According to PBE, P substituting for Si (site 4 of 5) in Sn3Si5 (space group P3m1) (1 in 20) (remark: doubtful) has a D(E) averaged from about 0.4 eV below to about 0.4 eV above E_F of 0.226 states/eV per atom.

According to WC, A15 niobium stannide (remark: doubtful) has a D(E) averaged from about 0.4 eV below to about 0.4 eV above E_F of 1.055 states/eV per atom.

At the PBEsol level, a neutral Si interstitial in CoNi3Si8 (space group Cmmm) (24-atom cell) shows a D(E) averaged from about 0.4 eV below to about 0.4 eV above E_F of 0.291 states/eV per atom.

At the LDA level, orthorhombic Pb3CdSn2Te6 (space group #65) shows a D(E) averaged from about 0.4 eV below to about 0.4 eV above E_F of 0.123 states/eV per atom.

At the PBEsol level, tetragonal CaBe2Ge2 (space group #129) shows a D(E) averaged from about 0.4 eV below to about 0.4 eV above E_F of 0.150 states/eV per atom.

According to LDA, Sc_Ti in orthorhombic titanium monosilicide (space group #65) (1 of 16 replaced) has a D(E) averaged from about 0.4 eV below to about 0.4 eV above E_F of 0.602 states/eV per atom.

At the PBE level, monoclinic TiCoPd3Si10 (space group #8) (remark: doubtful: the average over energy may be far from the value at the Fermi level itself, and can even change the other way) shows a D(E) averaged from about 0.4 eV below to about 0.4 eV above E_F of 0.423 states/eV per atom.

According to r2SCAN, Ga_Si (next to 2 Ge, 3 Mo, 3 Si and 2 W) in monoclinic W2MoGe2Si4 (space group #8) (1 of 12 replaced) has a D(E) averaged from about 0.4 eV below to about 0.4 eV above E_F of 0.174 states/eV per atom.

At the SCAN level, pyrite-type platinum dibismuthide shows a D(E) averaged from about 0.4 eV below to about 0.4 eV above E_F of 0.303 states/eV per atom.

According to PBE, a neutral Sb-on-Ga antisite (7-fold site) in AuGa8Sb (space group C2) (30-atom cell) has a D(E) averaged from about 0.4 eV below to about 0.4 eV above E_F of 0.402 states/eV per atom.

According to SCAN, hexagonal Si5C (space group #187) has a D(E) averaged from about 0.4 eV below to about 0.4 eV above E_F of 0.102 states/eV per atom.

According to r2SCAN, monoclinic Ti3NiSi4 (space group #6) has a D(E) averaged from about 0.4 eV below to about 0.4 eV above E_F of 0.520 states/eV per atom.